Calculations on ScAsTe [Pnma] with the RPA on a reaction (on r2SCAN's orbitals, with some energies from r2SCAN) (remark: with the correction of another form of a product) yield an energy given off on taking up O2 by the RPA of 9.13 eV per molecule. Calculations on orthorhombic CuInSTe [I212121] with the RPA on a reaction (on r2SCAN's orbitals, with some energies from r2SCAN+rVV10) (remark: with the correction of another form of a product) yield an energy given off on taking up O2 by the RPA of 5.02 eV per molecule.